Simulation summary

Within N12, ScBa2SbO6 in Fm-3m, #225 (+1.5% biaxial strain in the (001) plane) is found to have a strain energy E_s of 5.414 meV atom⁻¹ and an average in-plane normal stress (+ tensile, − compressive) of 4.304 GPa.

Within DFT-PBEsol, TaW3Mo4 in Pmmm (+0.75% biaxial strain in the (100) plane) (remark: doubtful) is found to have a strain energy E_s of 3.304 meV atom⁻¹.

Within DFT-PBEsol, Ca3SrTe2S2 in Cmmm, #65 (+1.5% biaxial strain in the (001) plane) is found to have a strain energy E_s of 3.589 meV atom⁻¹ and an average in-plane normal stress (+ tensile, − compressive) of 1.336 GPa.

Within r²SCAN+rVV10, Rb2GeF4Br2 in I4/mmm, #139 (+0.75% biaxial strain in the (100) plane) is found to have a strain energy E_s of 0.336 meV atom⁻¹ and an average in-plane normal stress (+ tensile, − compressive) of 0.294 GPa.

Within DFT-PBEsol, Cu2TlCsBr3Cl in P1, #1 (-2.4% biaxial strain in the (001) plane) is found to have a strain energy E_s of 2.112 meV atom⁻¹ and an average in-plane normal stress (+ tensile, − compressive) of -0.443 GPa.

Within GFN1-xTB (tight binding), Al3InP2As2 in R3m, #160 (+1% biaxial strain in the (0001) plane) is found to have a strain energy E_s of 1.727 meV atom⁻¹ and an average in-plane normal stress (+ tensile, − compressive) of 1.230 GPa.

Within TM, rocksalt yttrium nitride (+3% uniaxial strain along [001]) is found to have a strain energy E_s of 10.99 meV atom⁻¹ and a σ (uniaxial, tension positive) of 7.831 GPa.

tantalum phosphide in I41md, #109 (-2.4% uniaxial strain along [110], other dimensions held) was studied in DFT (r2SCAN), where its strain energy E_s equals 14.29 meV atom⁻¹ and its σ (uniaxial, tension positive) equals -12.47 GPa.